Computed values

Task: estimate the MACE-MPA-0 (machine-learned potential) result for MgB2GeN4 (I-42m) (-1.2% axial strain in the [100] direction).
Answer: energy relative to the unstrained cell 0.816 meV/atom and uniaxial stress, positive in tension -2.493 GPa